Computed values

| Compound | Space group | Theory | Result |
|---|---|---|---|
| SnZrS4 | P-3m1 | r²SCAN+rVV10 | formation energy -1.16 eV per atom |
| Zr2AgIn | I4/mmm | optB86b-vdW | magnetic moment 0.00 μB per atom |
| Bi2MnTi4 | I4/mcm | r²SCAN+rVV10 | density 7.99 g/cm³; energy above competing phases -95 meV/atom; cohesive energy 4.34 eV/atom; states at Fermi level 0.40 per eV per atom |
| Ga2Np | I41/amd | r2SCAN | volume 21.8 Å³ per atom |